FeSi4As4 (space group P1) by r2SCAN meta-GGA -> electric field gradient Vzz at Fe 2.61 ×10²¹ V/m², asymmetry parameter of the electric field gradient at Fe 0.39
Au5In intermetallic (space group R32) by r2SCAN meta-GGA -> electric field gradient Vzz at In 2.54 ×10²¹ V/m², asymmetry parameter of the electric field gradient at In 0.00, size of the In NMR quadrupolar coupling CQ 47.4 MHz, highest zero-field quadrupole resonance frequency of the In nuclei 7.90 MHz